## dissociative attachment of a free electron to SiHClI (gas phase, products SiHI⁻ and Cl)
PBE0-D3(BJ)//ωB97X-D3(BJ) results
remark: not checked against measurements
thermochemical threshold energy at 0 K: 1.88 eV

## acetylacetone (enol) adsorbed on Mo(110), with half a layer of O in threefold hollows (2×1), coverage 0.89 per nm², reacted: split into C5H7O2 (on Mo) and H (on Mo), 1 O-H bond opened
rev-vdW-DF2 results
remark: not checked against measurements; other products may be lower
reactive adsorption energy from the gas (negative if exothermic): -2.40 eV

## isolated neutral He–O diatomic system, lowest-energy state found, zero impact parameter, as a function of c.m. collision energy
scalar-relativistic ωB97M-V results
remark: not checked against measurements
distance of closest approach (at 1000 eV): 0.1226 Å
distance of closest approach (at 3000 eV): 0.0556 Å

## clean Si(001) 2×1, reaction Si4H10(g) → Si2H5* + Si2H5* (dissociative adsorption; the two halves go to facing atoms of two dimer rows) at whichever two nearby dimer atoms give the lowest path (bare Si and bare Si), A = 2.36 nm² per surface cell
r2SCAN+rVV10 results
remark: not checked against measurements
adsorption energy before reaction (negative if bound): -0.98 eV
reaction energy (from the separated reactants to the product, at the best site found): -2.96 eV

## reaction of HCl with the aluminum silicate model compound Al(OH)$_2$(H$_2$O)-OSi(OH)$_3$ to break the Al–O bond under aqueous conditions, via initial addition of the incoming ligand to the metal, 1 M etchant as a preformed complex, 3 added explicit waters
LC-ωPBE-D3(BJ)/SMD//B3LYP-D4 results
remark: this method missed its lab check; the change with temperature is unreliable; the metal has fewer neighbors than in many solids, so may react far more easily than its film; the metal may hold too few waters; ωB97M-V's barriers on metals are below measured ones; forms with a further bridge, which can be much lower, were left out
log10 of the Eyring rate per bond in s⁻¹ (80 °C, 1 mol/L of preassociated etchant): 5.5

## cyclo[CH$_2$CH$_2$CH$_2$CH$_2$CH$_2$] surface species on ruthenium (10$\bar{1}$5)
detailed balance with unit sticking on optB88-vdW//rev-vdW-DF2 results
remark: the same calculation in rev-vdW-DF2 missed its lab check on binding energies
log10 of the desorption rate constant in s⁻¹ (200 °C): 8.3
log10 of the desorption rate constant in s⁻¹ (300 °C): 9.8
log10 of the desorption rate constant in s⁻¹ (400 °C): 10.7

## an interstitial O2 molecule in amorphous InGaZnO4 of low density (5.24 g/cm³), at a site beside a void where it rests at charge 0 as a triplet O2 molecule, with O bonded to no metal, and O bonded to no metal
DD-PBE0 results
remark: a learned potential made the glass; not checked against measurements, and a related check on crystals missed; one site in one model; includes a lasting rearrangement of the glass
transition level below conduction band (0/-2): 1.18 eV
transition level below conduction band (0/-1): 0.89 eV
transition level below conduction band (-1/-2): 1.47 eV

## 4H-silicon carbide, P replacing Si, 1×10²⁰ cm⁻³ defects of charge +1 on quasi-cubic Si sites of the 4H lattice, mean over crystal directions, ignoring scattering by free carriers
HSE06 (partly with r2SCAN force constants) + T-matrix and Boltzmann transport results
remark: the same calculation in r2SCAN missed its lab check on dopants that give free carriers; the defect's scattering is probably a little low
lattice thermal conductivity at 300 K (free paths limited by boundaries to 20 nm): 32.4 W/(m K)
lattice thermal conductivity at 300 K (free paths limited by boundaries to 100 nm): 94.5 W/(m K)
lattice thermal conductivity at 300 K (free paths limited by boundaries to 1000 nm): 239 W/(m K)